First-principles data

FeCo2Ni (P4/mmm) by PBE → resistivity–mean free path product in the basal plane 7.121 10⁻¹⁶ Ω m², c-axis resistivity–mean free path product 6.125 10⁻¹⁶ Ω m²